{"formula": "P14SrZn", "sg": "Pnma, #62", "xc": "HSE06", "calculated VBM–CBM gap [eV]": 1.80}
{"formula": "In3Ni5RhSn3", "sg": "Pmm2, #25", "xc": "HSE06", "calculated VBM–CBM gap [eV]": 0.00}
{"formula": "Ag2GeO3", "sg": "P2_12_12_1, #19", "xc": "HSE06", "calculated VBM–CBM gap [eV]": 1.31, "measured": "Ag2GeO3 (phase not stated): band gap = 1.8 eV"}
{"formula": "Au3Ba2Ge4Mg", "sg": "P-4m2, #115", "xc": "r²SCAN", "calculated VBM–CBM gap [eV]": 0.00}
{"formula": "AlRh2Si2", "sg": "P-3m1, #164", "xc": "r²SCAN", "calculated VBM–CBM gap [eV]": 0.00}
{"formula": "In2MgN2", "sg": "R-3m, #166", "xc": "GW (G₀W₀@r2SCAN)", "calculated VBM–CBM gap [eV]": 1.00}
{"formula": "CrPd14Ti", "sg": "P4/mmm, #123", "xc": "r²SCAN", "calculated VBM–CBM gap [eV]": 0.00}
{"formula": "Cs4Np3O17Si4", "sg": "C2/m, #12", "xc": "HSE06", "calculated VBM–CBM gap [eV]": 0.91}
{"formula": "FeIr4Al5", "sg": "P4/mmm", "xc": "r²SCAN", "calculated VBM–CBM gap [eV]": 0.00}
{"formula": "Na8O6U", "sg": "R-3, #148", "xc": "HSE06", "calculated VBM–CBM gap [eV]": 0.00}
{"formula": "ordered Ba0.5Sr0.5Sn2", "sg": "P2/m, #10", "xc": "r²SCAN", "calculated VBM–CBM gap [eV]": 0.00}
{"formula": "C6H6ClN3", "sg": "P2_1/c, #14", "xc": "HSE06", "calculated VBM–CBM gap [eV]": 3.85}
{"formula": "C2H6N4O", "sg": "P2_1/c, #14", "xc": "HSE06", "calculated VBM–CBM gap [eV]": 6.05}
{"formula": "CdCsLaSe3", "sg": "Cmcm, #63", "xc": "HSE06", "calculated VBM–CBM gap [eV]": 3.04}
{"formula": "GeMg2Ru5Si2", "sg": "P4/mbm, #127", "xc": "HSE06", "calculated VBM–CBM gap [eV]": 0.00}
{"formula": "LiNa3O6Tc2", "sg": "C2/m, #12", "xc": "HSE06", "calculated VBM–CBM gap [eV]": 3.51}
{"formula": "ordered Mg1.5Zn0.5Sn", "sg": "Ibam, #72", "xc": "HSE06", "calculated VBM–CBM gap [eV]": 0.00}
{"formula": "Cs2Po4Pt3", "sg": "Fmmm, #69", "xc": "HSE06", "calculated VBM–CBM gap [eV]": 1.05}
{"formula": "Pd2SnTb2", "sg": "P4/mbm, #127", "xc": "r²SCAN", "remark": "4f levels left out", "calculated VBM–CBM gap [eV]": 0.00}
{"formula": "Ca2Ga2O2Se3", "sg": "P-3m1, #164", "xc": "HSE06", "calculated VBM–CBM gap [eV]": 0.66}
{"formula": "Cs3O6Sr2U", "sg": "C2/m, #12", "xc": "HSE06", "calculated VBM–CBM gap [eV]": 2.94}
{"formula": "AuSb5Sr8", "sg": "I-4, #82", "xc": "HSE06", "calculated VBM–CBM gap [eV]": 1.23}
{"formula": "C22H28N2O6", "sg": "P-1, #2", "xc": "r2SCAN+rVV10", "calculated VBM–CBM gap [eV]": 2.27}
{"formula": "GaHSe2", "sg": "Pna2_1, #33", "xc": "r²SCAN", "calculated VBM–CBM gap [eV]": 2.29}
{"formula": "MnGaO3", "sg": "Cmcm", "xc": "r2SCAN+U", "calculated VBM–CBM gap [eV]": 1.58}
{"formula": "MgMn5O8", "sg": "I-4m2, #119", "xc": "HSE06", "calculated VBM–CBM gap [eV]": 2.77}
{"formula": "Cu2NaPSe4", "sg": "I-42m, #121", "xc": "r²SCAN", "calculated VBM–CBM gap [eV]": 1.14}
{"formula": "RbSSe2Ti", "sg": "P-1, #2", "xc": "HSE06", "calculated VBM–CBM gap [eV]": 1.34}
{"formula": "Ca5Ag2Ge", "sg": "I4/mcm", "xc": "r²SCAN", "calculated VBM–CBM gap [eV]": 0.00}
{"formula": "AgSe8Ti4", "sg": "R-3m, #166", "xc": "HSE06", "calculated VBM–CBM gap [eV]": 0.00}
{"formula": "F6MnRbSc", "sg": "P312, #149", "xc": "HSE06", "calculated VBM–CBM gap [eV]": 5.62}
{"formula": "CsInF4·2H2O", "sg": "C2/c, #15", "xc": "HSE06", "calculated VBM–CBM gap [eV]": 7.22}